Simulation summary

rutile (titanium dioxide), Ni at the Ti position (Ni_Ti), charge -2, spin 1, about D2h symmetry, nucleus: Ni with 6 O at 2.04 to 2.05 Å, part of the defect and with the most spin / r²SCAN on HSE06 geometries (remark: transition-metal guests' couplings missed their lab check; the orbital term is left out, and may be large) / b(⁶¹Ni) (A∥ = a_iso + 2b) -3.55 MHz